Relaxed structures from a DFT study of a free-standing (100) film of 4 cation layers cut from cubic (fluorite, Fm-3m) CeO2; bare

They can include metastable forms, forms that only their symmetry keeps from distorting, and reference structures, such as a clean host or a free molecule. Many lattices were held, and may come from another functional. Learned potentials proposed many of the starting structures, and made any amorphous part.

A film (8 Ce and 16 O atoms), relaxed in r2SCAN+rVV10:
24
Lattice="5.4268 0 0 0 5.4268 0 0 0 24.2" pbc="T T F"
O 1.367 1.345 7.025
O 4.08 4.059 7.043
Ce 2.722 2.695 8.052
Ce 0.009 5.417 8.052
O 4.079 1.341 9.205
O 1.364 4.055 9.188
O 1.365 1.341 9.608
O 4.077 4.053 9.65
Ce 0.024 2.694 10.801
Ce 2.703 5.412 10.797
O 1.371 4.057 12.034
O 4.068 1.336 12.09
O 1.351 1.345 12.221
O 4.085 4.048 12.297
Ce 2.767 2.685 13.529
Ce 5.393 5.415 13.524
O 1.283 4.03 14.742
O 1.465 1.319 14.81
O 4.143 1.35 14.92
O 4.023 4.055 15.067
Ce 0.204 2.546 16.214
Ce 2.485 5.251 16.233
O 0.689 0.713 17.161
O 1.955 3.439 17.175

A film (8 Ce and 16 O atoms), relaxed in r2SCAN+rVV10:
24
Lattice="5.4268 0 0 0 5.4268 0 0 0 24" pbc="T T F"
O 4.691 1.969 7.007
O 3.441 4.682 7.007
Ce 5.203 0.142 7.952
Ce 2.928 2.855 7.952
O 1.305 1.352 9.159
O 1.4 4.065 9.159
O 3.985 1.371 9.408
O 4.146 4.084 9.408
Ce 2.644 0.003 10.636
Ce 0.06 2.716 10.636
O 1.352 1.364 11.936
O 1.352 4.077 11.936
O 4.066 1.351 12.064
O 4.065 4.064 12.064
Ce 2.774 2.711 13.365
Ce 5.357 5.425 13.365
O 1.432 1.344 14.593
O 1.272 4.057 14.593
O 4.113 1.361 14.841
O 4.018 4.075 14.841
Ce 0.214 2.572 16.049
Ce 2.49 5.285 16.049
O 0.727 0.743 16.993
O 1.977 3.456 16.993

A film (8 Ce and 16 O atoms), relaxed in r2SCAN+rVV10:
24
Lattice="5.4268 0 0 0 5.4268 0 0 0 24" pbc="T T F"
O 4.694 3.423 7.006
O 1.977 4.688 6.997
Ce 2.866 2.918 7.95
Ce 0.15 5.198 7.94
O 1.352 1.288 9.16
O 4.063 1.407 9.19
O 1.375 3.969 9.378
O 4.089 4.15 9.402
Ce 2.699 0.035 10.639
Ce 0.019 2.657 10.638
O 1.355 1.361 11.939
O 4.067 1.331 12
O 1.368 4.077 12
O 4.081 4.042 12.061
Ce 2.764 2.715 13.361
Ce 5.386 5.395 13.361
O 1.453 1.321 14.598
O 1.271 4.035 14.622
O 4.136 1.353 14.809
O 4.017 4.064 14.839
Ce 0.22 2.546 16.05
Ce 2.5 5.262 16.06
O 0.724 0.72 16.994
O 1.992 3.437 17.003

A film (8 Ce and 16 O atoms), relaxed in r2SCAN+rVV10 with its symmetry held:
24
Lattice="5.4268 0 0 0 5.4268 0 0 0 24.3" pbc="T T F"
O 1.357 1.357 7.021
O 4.07 4.07 7.021
Ce 0 0 8.03
Ce 2.713 2.713 8.03
O 4.07 1.357 9.15
O 1.357 4.07 9.15
O 1.357 1.357 9.638
O 4.07 4.07 9.638
Ce 2.713 0 10.782
Ce 0 2.713 10.782
O 4.07 1.357 11.974
O 1.357 4.07 11.974
O 1.357 1.357 12.326
O 4.07 4.07 12.326
Ce 0 0 13.518
Ce 2.713 2.713 13.518
O 4.07 1.357 14.662
O 1.357 4.07 14.662
O 1.357 1.357 15.15
O 4.07 4.07 15.15
Ce 2.713 0 16.27
Ce 0 2.713 16.27
O 4.07 1.357 17.279
O 1.357 4.07 17.279
